## YAl2Si2 in P-3m1, No. 164
DFT (r2SCAN) results
formation energy: -0.41 eV per atom

## Th2AsN2 in P-3m1, No. 164
DFT (r2SCAN) results
volume: 20.8 Å³ per atom